Relaxed structures from a DFT study of these cases:
- an O vacancy with added 2 H near the interface of Al2O3 on 4H-SiC(0001)
- an O vacancy near the interface of Al2O3 on 4H-SiC(0001)

They can include metastable forms and reference structures, such as a clean host or a free molecule. Learned potentials proposed many of the starting structures, and made any amorphous part.

A periodic cell (Al50C75H6O80Si75, charge +2), relaxed in r2SCAN:
286
Lattice="11.0974 0 0 -0.4268 11.0892 0 0.2194 0.2714 24.2736" pbc="T T T"
C 8.162 0.79 0.116
C 10.31 3.073 0.229
C 7.296 3.737 0.212
C 4.263 4.43 0.173
C 6.467 6.648 0.224
C 0.427 8.202 0.204
C 5.571 9.621 0.176
C 0.046 0.088 0.284
C 5.156 1.51 0.309
C 3.416 7.503 0.274
C 8.665 8.909 0.258
C 2.573 10.469 0.286
C 2.196 2.329 0.377
C 1.278 5.229 0.386
C 9.445 5.972 0.427
Si 6.468 0.259 0.798
Si 8.59 2.514 0.79
Si 5.589 3.262 0.839
Si 4.723 6.18 0.764
Si 6.877 8.393 0.786
Si 8.988 10.678 0.847
Si 0.443 1.834 0.887
Si 7.714 5.441 0.9
Si 1.69 7.009 0.867
Si 3.909 9.199 0.898
Si 0.858 9.893 0.882
Si 3.475 1.066 0.981
Si 2.622 4.047 1.005
Si 9.901 7.693 0.984
Si 10.69 4.734 1.058
C 6.453 0.293 2.721
C 8.584 2.516 2.725
C 5.585 3.264 2.749
C 4.719 6.219 2.706
C 6.891 8.434 2.71
C 9.01 10.665 2.75
C 3.457 1.054 2.827
C 0.477 1.799 2.783
C 7.715 5.465 2.788
C 1.735 6.964 2.775
C 9.867 7.703 2.84
C 3.874 9.199 2.773
C 0.898 9.922 2.775
C 2.603 4.018 2.852
C 10.701 4.736 2.888
Si 1.742 0.554 3.419
Si 9.853 1.299 3.39
Si 6.876 2.025 3.359
Si 3.898 2.783 3.437
Si 8.979 4.23 3.429
Si 6.001 4.99 3.384
Si 3.031 5.755 3.412
Si 8.145 7.198 3.398
Si 5.169 7.943 3.352
Si 2.17 8.688 3.406
Si 10.285 9.438 3.414
Si 7.302 10.159 3.367
Si 4.327 10.906 3.408
Si 0.894 3.506 3.461
Si 0.044 6.475 3.457
C 1.747 0.553 5.317
C 9.855 1.299 5.296
C 6.867 2.03 5.273
C 3.887 2.773 5.327
C 0.895 3.507 5.34
C 8.989 4.243 5.319
C 6.003 4.992 5.291
C 3.027 5.741 5.309
C 0.041 6.47 5.336
C 8.144 7.206 5.295
C 5.16 7.948 5.269
C 2.171 8.686 5.303
C 10.288 9.437 5.308
C 7.297 10.162 5.274
C 4.311 10.905 5.301
Si 6.446 0.307 5.9
Si 3.458 1.043 5.936
Si 0.464 1.78 5.935
Si 8.565 2.521 5.919
Si 5.599 3.265 5.921
Si 2.605 4.011 5.934
Si 10.702 4.741 5.938
Si 7.711 5.484 5.917
Si 4.734 6.229 5.915
Si 1.747 6.965 5.937
Si 9.852 7.708 5.92
Si 6.866 8.439 5.898
Si 3.878 9.179 5.916
Si 0.899 9.917 5.936
Si 9 10.662 5.91
C 6.437 0.304 7.79
C 3.457 1.046 7.84
C 0.466 1.778 7.828
C 8.56 2.524 7.819
C 5.601 3.268 7.827
C 2.601 4.009 7.825
C 10.7 4.741 7.828
C 7.718 5.493 7.812
C 4.732 6.229 7.814
C 1.742 6.958 7.825
C 9.852 7.71 7.808
C 6.862 8.44 7.791
C 3.869 9.182 7.822
C 0.903 9.908 7.835
C 8.999 10.662 7.804
Si 8.13 0.79 8.423
Si 5.176 1.533 8.447
Si 2.176 2.283 8.447
Si 10.271 3.008 8.429
Si 4.312 4.501 8.43
Si 1.313 5.236 8.445
Si 9.423 5.993 8.438
Si 6.439 6.72 8.434
Si 3.444 7.454 8.446
Si 8.566 8.936 8.417
Si 5.585 9.672 8.412
Si 10.715 11.132 8.437
Si 7.305 3.783 8.45
Si 0.46 8.181 8.453
Si 2.6 10.419 8.488
C 8.123 0.784 10.322
C 10.257 3 10.328
C 4.309 4.496 10.336
C 9.429 6.011 10.323
C 6.437 6.723 10.344
C 3.424 7.445 10.348
C 8.557 8.943 10.317
C 5.575 9.653 10.296
C 10.722 11.113 10.336
C 5.186 1.546 10.353
C 2.173 2.298 10.359
C 7.318 3.81 10.396
C 1.3 5.226 10.353
C 0.457 8.166 10.359
C 2.603 10.436 10.447
Si 0.458 1.766 10.88
Si 8.55 2.499 10.875
Si 5.61 3.285 10.89
Si 2.588 4.031 10.919
Si 10.671 4.746 10.926
Si 4.728 6.232 10.942
Si 6.853 8.444 10.892
Si 8.992 10.664 10.894
Si 6.427 0.265 11.033
Si 3.479 1.114 11.02
Si 7.756 5.575 11.028
Si 1.726 6.931 10.973
Si 9.834 7.725 10.963
Si 3.884 9.156 10.95
Si 0.891 9.868 10.996
H 0.416 1.702 12.374
H 4.715 6.203 12.437
O 10.578 4.731 12.523
O 9.038 10.742 12.547
O 3.586 1.465 12.628
O 8.452 2.365 12.577
O 5.631 3.298 12.606
O 2.729 4.132 12.613
O 9.649 7.921 12.625
O 6.799 8.506 12.611
O 4.079 9.11 12.584
O 0.808 9.594 12.638
O 7.871 5.85 12.655
O 1.787 6.865 12.652
Al 5.604 9.815 13.116
Al 3.936 3.035 13.464
Al 9.783 1.082 13.599
Al 6.989 2.69 13.613
Al 8.072 7.476 13.563
Al 10.151 9.406 13.727
H 4.839 1.178 13.821
Al 9.547 4.191 13.778
Al 1.806 8.382 13.798
Al 2.503 5.453 13.921
O 10.405 2.654 14.18
O 10.594 11.12 14.346
O 5.179 1.826 14.511
O 7.867 3.832 14.602
O 8.584 9.003 14.621
O 2.576 9.9 14.571
O 3.947 4.36 14.735
O 8.198 1.08 14.805
O 2.815 7.037 14.773
O 0.285 8.535 14.83
O 5.449 10.159 14.917
Al 1.207 11.067 14.853
O 2.132 1.69 14.968
O 1.274 4.551 14.996
O 9.811 5.324 15.112
Al 0.789 2.798 15.152
O 7.616 6.851 15.226
H 8.527 1.745 15.444
Al 7.956 5.201 15.791
Al 3.837 9.513 15.845
Al 6.693 11.095 15.833
Al 0.183 5.514 16.05
Al 4.675 1.423 16.222
Al 8.146 8.388 16.258
Al 4.447 4.426 16.434
Al 2.869 7.144 16.538
O 0.621 10.627 16.567
O 10.969 2.344 16.654
O 6.256 4.351 16.695
O 4.579 7.954 16.742
Al 0.372 8.576 16.672
O 6.375 1.392 16.761
O 1.03 6.855 16.768
O 3.571 11.032 16.795
O 2.357 8.845 16.855
O 7.4 10.012 16.97
O 4.065 2.792 17.137
O 9.691 8.413 17.174
O 8.885 5.06 17.349
O 3.281 5.519 17.299
Al 0.292 0.88 17.55
Al 6.84 2.925 17.7
O 0.352 4.663 17.65
O 7.286 7.42 17.705
Al 10.039 3.552 17.774
Al 2.023 10.426 17.752
O 8.535 2.558 17.968
Al 5.617 7.761 18.191
O 1.941 1.079 18.26
Al 1.865 5.203 18.437
Al 8.653 6.492 18.393
Al 3.284 2.154 18.623
O 0.584 9.043 18.597
O 9.716 11.207 18.552
Al 7.116 10.273 18.745
O 5.535 9.456 18.882
Al 9.92 9.065 19.03
O 2.351 3.565 19.211
O 10.591 2.639 19.261
O 6.163 3.459 19.336
O 2.712 10.017 19.288
O 4.628 1.179 19.422
Al 9.162 1.429 19.384
O 9.843 7.225 19.449
O 7.383 0.809 19.499
O 5.345 6.454 19.503
O 8.195 9.265 19.632
O 1.7 6.458 19.7
Al 4.313 10.447 19.686
O 8.127 5.511 19.776
Al 1.797 8.441 19.818
Al 6.467 5.123 19.956
Al 0.974 2.873 20.142
Al 5.887 2.063 20.471
O 3.403 8.171 20.584
O 10.209 9.692 20.939
O 1.508 1.37 20.995
Al 9.437 6.279 20.954
Al 4.416 6.909 21.066
O 9.606 1.14 21.186
O 0.659 4.213 21.196
Al 8.52 9.176 21.436
O 4.516 10.351 21.441
Al 11.15 0.257 21.483
Al 1.504 5.834 21.453
O 1.373 9.106 21.501
O 4.389 2.557 21.569
O 3.415 5.483 21.598
O 8.284 7.389 21.735
O 7.191 2.336 21.774
O 6.432 5.14 21.783
O 11.026 6.854 21.755
O 5.732 7.886 21.845
O 9.242 4.688 22.022
O 7.263 10.362 21.951
Al 2.947 1.44 22.131
Al 3.024 9.344 22.053
Al 8.254 0.942 22.381
Al 7.649 3.953 22.524
Al 0.008 8.528 22.534
Al 5.753 9.602 22.49
Al 3.921 4.073 22.617
Al 6.874 6.783 22.576
Al 10.836 4.214 22.755
O 2.748 10.963 23.031
O 0.411 0.395 23.13
O 3.513 8.033 23.113
O 9.375 9.172 23.116
O 2.59 2.823 23.171
O 1.231 5.255 23.23
H 5.347 1.77 23.489
H 9.717 6.293 23.613

A periodic cell (Al50C75H6O80Si75, charge +4), relaxed in HSE06:
286
Lattice="11.0974 0 0 -0.4268 11.0892 0 0.2194 0.2714 24.2736" pbc="T T T"
C 8.175 0.78 0.128
C 10.319 3.063 0.228
C 7.31 3.725 0.218
C 4.28 4.418 0.179
C 6.484 6.636 0.229
C 0.441 8.184 0.221
C 8.684 8.894 0.244
C 5.587 9.609 0.182
C 0.056 0.072 0.289
C 5.173 1.497 0.317
C 3.427 7.49 0.26
C 2.586 10.457 0.279
C 2.212 2.317 0.376
C 1.288 5.211 0.37
C 9.461 5.955 0.429
Si 6.484 0.246 0.803
Si 8.604 2.503 0.792
Si 5.606 3.249 0.842
Si 4.739 6.169 0.761
Si 6.897 8.381 0.782
Si 9.002 10.662 0.848
Si 0.458 1.822 0.88
Si 7.731 5.427 0.899
Si 1.708 6.988 0.865
Si 3.922 9.185 0.893
Si 0.875 9.88 0.884
Si 3.491 1.052 0.983
Si 2.636 4.034 1.004
Si 9.915 7.675 0.987
Si 10.708 4.718 1.059
C 6.479 0.275 2.726
C 8.609 2.5 2.728
C 4.745 6.201 2.703
C 6.92 8.416 2.709
C 3.484 1.035 2.83
C 0.503 1.782 2.778
C 5.612 3.247 2.753
C 7.742 5.447 2.788
C 1.765 6.941 2.773
C 9.895 7.681 2.841
C 3.902 9.178 2.773
C 0.927 9.902 2.775
C 9.034 10.644 2.751
C 2.63 4.003 2.853
C 10.732 4.719 2.889
Si 5.2 7.92 3.338
Si 1.768 0.534 3.404
Si 9.883 1.281 3.375
Si 6.903 2.007 3.35
Si 3.925 2.767 3.425
Si 9.01 4.215 3.417
Si 6.029 4.975 3.375
Si 3.062 5.737 3.409
Si 0.079 6.455 3.449
Si 8.176 7.178 3.387
Si 2.199 8.664 3.394
Si 10.314 9.415 3.397
Si 7.329 10.139 3.357
Si 4.357 10.886 3.396
Si 0.926 3.488 3.453
C 1.781 0.527 5.301
C 9.895 1.278 5.283
C 6.905 2.01 5.276
C 3.925 2.752 5.318
C 0.94 3.485 5.338
C 9.036 4.228 5.309
C 6.043 4.975 5.289
C 3.07 5.718 5.314
C 0.09 6.449 5.334
C 8.189 7.181 5.285
C 5.202 7.916 5.261
C 2.211 8.658 5.295
C 10.326 9.408 5.288
C 7.334 10.138 5.274
C 4.351 10.879 5.299
Si 6.486 0.284 5.872
Si 3.489 1.022 5.897
Si 0.506 1.757 5.912
Si 8.613 2.51 5.885
Si 5.634 3.253 5.896
Si 2.65 3.989 5.926
Si 10.753 4.722 5.923
Si 7.757 5.462 5.898
Si 4.773 6.202 5.917
Si 1.795 6.94 5.936
Si 9.898 7.682 5.899
Si 6.91 8.405 5.87
Si 3.92 9.142 5.88
Si 0.933 9.887 5.902
Si 9.049 10.635 5.871
C 6.49 0.281 7.82
C 3.49 1.014 7.804
C 0.517 1.751 7.809
C 8.622 2.52 7.785
C 5.646 3.259 7.809
C 2.661 3.981 7.831
C 10.767 4.725 7.82
C 7.777 5.463 7.796
C 4.78 6.196 7.84
C 1.804 6.93 7.844
C 9.906 7.681 7.792
C 6.921 8.395 7.772
C 3.921 9.138 7.788
C 0.944 9.871 7.8
C 9.065 10.626 7.769
Si 8.246 0.788 8.322
Si 5.63 9.594 8.333
Si 5.184 1.549 8.356
Si 2.219 2.262 8.42
Si 10.34 2.997 8.399
Si 7.351 3.761 8.429
Si 9.484 5.965 8.419
Si 6.498 6.671 8.421
Si 0.51 8.15 8.437
Si 8.627 8.903 8.384
Si 2.641 10.363 8.407
Si -0.321 11.105 8.408
Si 4.361 4.469 8.464
Si 1.381 5.203 8.454
Si 3.504 7.43 8.467
C 8.228 0.788 10.233
Si 6.509 0.277 10.335
C 5.206 1.523 10.297
C 2.236 2.25 10.345
C 10.336 2.986 10.288
C 9.504 5.982 10.307
C 6.51 6.677 10.334
C 8.617 8.914 10.289
C 5.653 9.619 10.26
C 2.643 10.357 10.315
C -0.322 11.084 10.314
C 7.363 3.78 10.36
C 4.38 4.441 10.413
C 1.4 5.182 10.379
C 3.515 7.455 10.416
C 0.512 8.131 10.352
Si 3.491 0.982 10.835
Si 8.629 2.515 10.813
Si 6.927 8.4 10.829
Si 0.505 1.738 10.871
Si 10.754 4.721 10.918
Si 9.049 10.631 10.855
Si 5.694 3.221 10.995
Si 2.666 3.956 10.986
Si 7.843 5.521 10.998
Si 4.805 6.194 10.96
Si 1.791 6.905 10.968
Si 9.892 7.697 10.951
Si 3.964 9.212 10.963
Si 0.944 9.835 10.952
H 0.487 1.711 12.357
O 3.506 0.964 12.505
O 8.536 2.387 12.468
O 10.675 4.71 12.512
H 4.817 6.191 12.465
O 9.007 10.726 12.494
O 5.787 3.017 12.64
O 8.045 5.731 12.646
O 9.69 7.925 12.616
O 6.867 8.315 12.551
O 4.206 9.511 12.571
O 0.913 9.628 12.606
O 2.72 3.893 12.74
O 1.793 6.835 12.656
H 6.054 8.691 12.935
Al 9.506 1.124 13.641
Al 3.189 2.327 13.628
Al 7.167 2.597 13.641
Al 8.16 7.371 13.602
Al 9.452 4.316 13.677
Al 9.978 9.495 13.691
Al 3.93 10.869 13.708
Al 1.725 8.396 13.805
Al 2.395 5.474 13.936
O 10.219 2.709 14.148
H 4.774 4.696 14.251
O 7.781 1.051 14.408
O 10.334 11.167 14.384
O 4.485 1.564 14.59
O 1.832 1.694 14.632
O 7.825 3.91 14.572
O 8.545 8.922 14.592
O 2.574 10.062 14.591
O 4.014 4.679 14.849
O 2.694 7.106 14.778
O 0.294 8.875 14.841
Al 0.905 10.936 14.893
O 1.243 4.547 15.029
O 9.798 5.422 15.029
Al 0.557 2.842 15.091
O 5.12 10.367 15.083
O 7.54 6.831 15.217
Al 6.599 11.22 15.712
Al 7.949 5.21 15.791
Al 0.097 5.526 16.093
Al 3.812 9.576 16.134
Al 4.63 1.419 16.316
Al 8.054 8.432 16.252
O 10.923 2.422 16.644
Al 4.451 4.498 16.615
Al 2.752 7.19 16.556
O 0.529 10.775 16.641
O 6.345 1.506 16.724
O 0.9 6.943 16.675
Al 0.278 8.649 16.721
O 6.247 4.407 16.772
O 4.464 7.975 16.846
O 2.249 8.919 16.849
O 7.3 10.086 16.854
O 3.453 11.103 17.017
O 3.989 2.843 17.165
O 9.609 8.47 17.166
O 8.951 5.146 17.304
O 3.191 5.572 17.339
Al 0.2 1.038 17.689
Al 6.837 2.955 17.744
O 0.35 4.711 17.7
O 7.228 7.468 17.688
Al 10.031 3.601 17.813
Al 1.882 10.486 17.866
O 8.524 2.68 18.119
Al 5.575 7.787 18.254
O 1.864 1.143 18.372
Al 8.634 6.571 18.375
Al 1.855 5.18 18.527
O 9.609 11.211 18.546
O 0.53 9.102 18.603
Al 3.266 2.162 18.671
Al 7.077 10.324 18.672
O 5.488 9.508 18.85
Al 9.85 9.157 19.047
O 10.684 2.527 19.18
O 2.363 3.582 19.278
Al 9.108 1.442 19.421
O 6.118 3.488 19.36
O 9.807 7.297 19.449
O 2.643 10.027 19.355
O 7.337 0.843 19.472
O 4.6 1.198 19.457
O 5.321 6.472 19.533
O 8.116 9.303 19.61
O 8.114 5.547 19.731
O 1.656 6.476 19.724
Al 4.264 10.465 19.698
Al 1.74 8.448 19.86
Al 6.461 5.15 19.97
Al 0.989 2.843 20.176
Al 5.868 2.083 20.488
O 3.364 8.168 20.595
Al 9.412 6.31 20.938
O 10.159 9.747 20.903
O 1.504 1.367 21.055
Al 4.383 6.923 21.116
O 9.595 1.191 21.201
O 0.617 4.205 21.188
Al 8.493 9.195 21.42
O 4.492 10.342 21.448
Al 11.126 0.27 21.51
Al 1.477 5.826 21.472
O 1.33 9.098 21.535
O 4.385 2.557 21.596
O 3.391 5.48 21.614
O 8.259 7.413 21.714
O 7.182 2.345 21.779
O 6.435 5.155 21.787
O 11 6.845 21.761
O 5.718 7.893 21.86
O 9.217 4.708 22.008
O 7.255 10.383 21.96
Al 3 9.336 22.062
Al 2.96 1.434 22.16
Al 8.243 0.958 22.397
Al 7.639 3.963 22.528
Al 5.745 9.612 22.491
Al 3.919 4.071 22.628
Al 6.872 6.794 22.578
Al -0.006 8.498 22.578
Al 10.801 4.231 22.755
O 3.51 8.021 23.114
O 9.374 9.146 23.114
O 2.745 10.952 23.054
O 0.385 0.347 23.15
O 2.6 2.816 23.195
O 1.215 5.25 23.234
H 5.366 1.764 23.497
H 9.729 6.277 23.615

A periodic cell (Al50C75H6O80Si75, charge +3, net moment 1 μB), relaxed in HSE06:
286
Lattice="11.0974 0 0 -0.4268 11.0892 0 0.2194 0.2714 24.2736" pbc="T T T"
C 8.173 0.782 0.126
C 10.318 3.065 0.227
C 7.307 3.727 0.217
C 4.276 4.42 0.179
C 6.481 6.637 0.228
C 0.438 8.186 0.221
C 8.681 8.895 0.242
C 5.585 9.61 0.18
C 0.054 0.073 0.288
C 5.17 1.498 0.315
C 3.424 7.492 0.26
C 2.584 10.458 0.278
C 2.208 2.319 0.376
C 1.285 5.214 0.372
C 9.458 5.957 0.43
Si 6.481 0.247 0.805
Si 8.602 2.504 0.795
Si 5.602 3.25 0.845
Si 4.736 6.171 0.765
Si 6.894 8.382 0.785
Si 0.455 1.823 0.883
Si 7.728 5.429 0.904
Si 1.705 6.99 0.87
Si 3.92 9.186 0.895
Si 0.872 9.881 0.888
Si 8.999 10.663 0.85
Si 3.488 1.053 0.984
Si 2.633 4.035 1.007
Si 9.911 7.678 0.991
Si 10.704 4.72 1.062
C 6.474 0.276 2.723
C 8.605 2.502 2.725
C 4.74 6.202 2.704
C 6.914 8.416 2.707
C 9.029 10.646 2.749
C 3.478 1.037 2.828
C 0.497 1.783 2.778
C 5.606 3.248 2.751
C 7.737 5.449 2.79
C 1.759 6.943 2.775
C 9.888 7.683 2.842
C 3.897 9.179 2.771
C 0.921 9.903 2.776
C 2.624 4.004 2.853
C 10.726 4.72 2.89
Si 5.194 7.922 3.345
Si 1.763 0.536 3.409
Si 9.876 1.281 3.382
Si 6.898 2.009 3.355
Si 3.92 2.767 3.43
Si 9.004 4.214 3.425
Si 6.023 4.974 3.382
Si 3.056 5.738 3.413
Si 8.168 7.18 3.396
Si 2.195 8.667 3.4
Si 10.307 9.418 3.404
Si 7.324 10.139 3.362
Si 4.35 10.886 3.399
Si 0.919 3.489 3.457
Si 0.071 6.457 3.454
C 1.775 0.529 5.303
C 9.885 1.278 5.286
C 6.897 2.011 5.268
C 3.919 2.752 5.319
C 0.931 3.486 5.338
C 9.026 4.226 5.314
C 6.035 4.973 5.29
C 3.062 5.718 5.314
C 0.08 6.451 5.335
C 8.177 7.184 5.292
C 5.195 7.918 5.264
C 2.205 8.66 5.298
C 10.315 9.412 5.293
C 7.326 10.137 5.268
C 4.341 10.88 5.291
Si 6.477 0.284 5.879
Si 3.487 1.021 5.909
Si 0.498 1.757 5.917
Si 8.599 2.504 5.901
Si 5.629 3.248 5.908
Si 2.643 3.988 5.93
Si 10.742 4.722 5.929
Si 7.747 5.462 5.906
Si 4.767 6.203 5.921
Si 1.786 6.941 5.938
Si 9.887 7.686 5.907
Si 6.898 8.414 5.888
Si 3.917 9.148 5.894
Si 0.925 9.89 5.908
Si 9.033 10.638 5.888
C 6.477 0.281 7.774
C 3.491 1.014 7.809
C 0.508 1.751 7.809
C 8.604 2.508 7.798
C 5.637 3.249 7.813
C 2.651 3.98 7.829
C 10.755 4.722 7.821
C 7.765 5.465 7.801
C 4.772 6.194 7.836
C 1.793 6.93 7.84
C 9.894 7.683 7.797
C 6.902 8.408 7.79
C 3.92 9.144 7.797
C 0.931 9.874 7.801
C 9.04 10.633 7.783
Si 8.182 0.774 8.372
Si 5.208 1.519 8.395
Si 2.215 2.256 8.42
Si 10.321 2.99 8.401
Si 7.338 3.758 8.435
Si 9.472 5.965 8.422
Si 6.487 6.68 8.426
Si 0.5 8.152 8.436
Si 8.61 8.908 8.395
Si 5.627 9.644 8.386
Si 2.634 10.367 8.409
Si -0.342 11.106 8.408
Si 4.357 4.463 8.461
Si 1.371 5.201 8.451
Si 3.497 7.432 8.459
C 8.184 0.78 10.266
C 5.201 1.522 10.299
C 2.223 2.249 10.345
C 10.323 2.985 10.287
C 9.494 5.982 10.308
C 6.498 6.676 10.34
C 8.602 8.914 10.3
C 5.632 9.636 10.301
C 2.632 10.358 10.313
C 10.762 11.085 10.31
C 7.352 3.779 10.364
C 4.367 4.445 10.404
C 1.387 5.179 10.376
C 3.497 7.44 10.394
C 0.504 8.133 10.351
Si 6.481 0.281 10.843
Si 3.494 0.988 10.825
Si 8.615 2.502 10.813
Si 6.902 8.407 10.837
Si 0.493 1.738 10.867
Si 10.743 4.716 10.915
Si 9.882 7.699 10.946
Si 0.935 9.844 10.943
Si 9.029 10.644 10.857
Si 5.673 3.218 10.988
Si 2.658 3.954 10.977
Si 7.831 5.516 11
Si 4.789 6.192 10.95
Si 1.782 6.902 10.957
Si 3.94 9.184 10.956
H 0.476 1.709 12.354
O 3.503 0.952 12.503
O 8.549 2.424 12.482
O 10.673 4.704 12.511
H 4.785 6.192 12.457
O 9.031 10.726 12.503
O 5.769 3.066 12.645
O 1.804 6.839 12.647
O 9.704 7.917 12.614
O 6.875 8.297 12.567
O 4.053 9.389 12.596
O 0.902 9.644 12.604
O 2.725 3.893 12.735
O 8.05 5.725 12.651
H 6.073 8.661 12.974
Al 9.521 1.121 13.645
Al 3.219 2.325 13.616
Al 7.148 2.576 13.625
Al 8.183 7.369 13.595
Al 9.439 4.281 13.656
Al 10.016 9.497 13.673
Al 3.983 10.856 13.652
Al 1.793 8.426 13.769
Al 2.415 5.482 13.913
O 10.238 2.701 14.153
H 4.787 4.659 14.232
O 7.814 1.061 14.428
O 10.356 11.169 14.392
O 4.523 1.579 14.579
O 1.861 1.702 14.633
O 7.816 3.89 14.573
O 8.584 8.918 14.59
O 2.607 10.092 14.597
O 4.032 4.677 14.838
O 2.728 7.114 14.763
O 0.342 8.882 14.829
Al 0.932 10.938 14.879
O 1.266 4.554 15.018
O 9.804 5.384 15.027
Al 0.581 2.846 15.08
O 5.145 10.357 15.06
O 7.57 6.831 15.22
Al 6.614 11.218 15.701
Al 7.977 5.201 15.772
Al 0.117 5.525 16.068
Al 3.82 9.586 16.103
Al 8.079 8.433 16.242
Al 4.642 1.42 16.3
Al 2.771 7.193 16.537
O 10.949 2.425 16.642
Al 4.46 4.495 16.601
O 0.552 10.773 16.635
O 6.353 1.497 16.728
O 0.917 6.943 16.657
Al 0.302 8.653 16.699
O 6.248 4.404 16.777
O 4.48 7.983 16.836
O 2.267 8.92 16.846
O 7.313 10.084 16.85
O 3.475 11.104 17.015
O 3.995 2.841 17.158
O 9.632 8.481 17.16
O 8.95 5.139 17.305
O 3.204 5.575 17.33
Al 0.218 1.03 17.67
Al 6.846 2.953 17.733
O 0.357 4.718 17.687
O 7.243 7.473 17.688
Al 10.042 3.601 17.8
Al 1.904 10.485 17.858
O 8.534 2.675 18.106
Al 5.587 7.79 18.242
O 1.876 1.141 18.371
Al 8.636 6.56 18.371
Al 1.862 5.185 18.513
O 9.629 11.217 18.542
O 0.545 9.098 18.599
Al 3.275 2.164 18.662
Al 7.088 10.325 18.664
O 5.501 9.507 18.853
Al 9.864 9.151 19.033
O 10.685 2.542 19.182
O 2.368 3.584 19.269
Al 9.121 1.445 19.412
O 6.128 3.486 19.358
O 9.81 7.292 19.442
O 2.655 10.029 19.354
O 7.35 0.842 19.468
O 4.607 1.201 19.459
O 5.329 6.475 19.527
O 8.131 9.309 19.603
O 8.118 5.544 19.733
O 1.662 6.474 19.719
Al 4.276 10.467 19.695
Al 1.748 8.449 19.856
Al 6.464 5.149 19.966
Al 0.995 2.848 20.171
Al 5.873 2.087 20.488
O 3.37 8.166 20.592
Al 9.415 6.311 20.935
O 10.168 9.745 20.903
O 1.506 1.37 21.053
Al 4.39 6.922 21.11
O 9.599 1.19 21.196
O 0.624 4.206 21.189
Al 8.5 9.198 21.414
O 4.497 10.342 21.446
Al 11.13 0.272 21.507
Al 1.481 5.828 21.468
O 1.336 9.095 21.532
O 4.386 2.56 21.596
O 3.395 5.481 21.611
O 8.26 7.414 21.708
O 7.185 2.346 21.777
O 6.438 5.157 21.783
O 11.002 6.848 21.757
O 5.72 7.893 21.859
O 9.22 4.709 22.007
O 7.259 10.383 21.955
Al 3.005 9.336 22.06
Al 2.961 1.435 22.159
Al 8.247 0.958 22.395
Al 7.642 3.965 22.529
Al 5.749 9.612 22.492
Al 3.918 4.072 22.631
Al 6.875 6.796 22.578
Al -0.004 8.502 22.577
Al 10.805 4.232 22.756
O 0.385 0.345 23.148
O 3.51 8.02 23.113
O 9.373 9.146 23.111
O 2.746 10.953 23.051
O 2.598 2.818 23.193
O 1.217 5.254 23.233
H 5.364 1.765 23.495
H 9.725 6.278 23.616
